Crystal  Space group  Case  Functional  Remark  Smallest-magnitude principal value of the ¹⁴N hyperfine tensor [MHz]  ¹⁴N principal hyperfine coupling constant (middle by magnitude) [MHz]  Largest-magnitude principal component of the nitrogen-14 hyperfine interaction [MHz]  Core-polarization contribution to the ¹⁴N isotropic hyperfine coupling constant [MHz]
wurtzite GaN  -  Zn_Ga–Li_Ga pair, charge -1, spin 1, about Cs symmetry, nucleus: N with 2 Ga at 1.92 Å, 1 Zn at 2.00 Å and 1 Li at 2.19 Å, 3.56 Å from the atom with the most spin  HSE06 hybrid DFT  -  -4.36  -5.41  47.9  -18.2
h-BN  P63/mmc  Al on B's site next to a vacancy of N, at the measured lattice, charge 0, spin 1/2, about C2 symmetry, nucleus: N with 3 B at 1.45 Å, 3.13 Å from the atom with the most spin, mean of 2 alike  HSE06 hybrid DFT  -  1.25  1.27  2.83  -0.38
wurtzite AlN  P63mc  Zr on Al's site, charge -1, spin 1, about C3v symmetry, nucleus: N with 3 Al at 1.83 to 1.86 Å and 1 Zr at 2.14 Å, 2.14 Å from the atom with the most spin, mean of 3 alike  HSE06 hybrid DFT  -  1.41  -1.51  -1.88  -0.51
cubic GaAs  -  N_As–Ga_As pair, charge +1, spin 1/2, about C1 symmetry, nucleus: N with 4 Ga at 2.03 to 2.07 Å, part of the defect, 3.99 Å from the atom with the most spin  HSE06 hybrid DFT  -  0.02  -0.76  -1.01  -0.12
HfO2  Pca21  Al on Hf's site next to N on O's site, charge -1, spin 1/2, on the O site with 3 Hf at a mean 2.10 Å, about C1 symmetry, nucleus: N with 1 Al at 1.97 Å and 2 Hf at 2.22 to 2.23 Å, part of the defect and with the most spin  HSE06 hybrid DFT  the electron may be partly the host's own  -15.0  -15.6  98.5  -38.5
beta-Si3N4  -  Ir_Si center, charge -2, spin 1/2, about C1 symmetry, nucleus: N with 3 Si at 1.73 to 1.78 Å, 3.09 Å from the atom with the most spin  HSE06 hybrid DFT  the ground state is unsure  11.9  12.0  18.7  -1.88
theta-Al2O3  C2/m  N on O's site next to a vacancy of Al, charge 0, spin 1, on the Al site with 4 O at a mean 1.77 Å and the O site with 3 Al at a mean 1.83 Å, about Cs symmetry, nucleus: N with 1 O at 1.27 Å and 1 Al at 2.30 Å, part of the defect and with the most spin  HSE06 hybrid DFT  -  -9.03  52.0  55.3  -39.7